First-principles data

The (20-21) surface of LaNi2Ir3 (P6/mmm) (no spin) was studied in r2SCAN, where its vacuum work function equals 4.0 eV.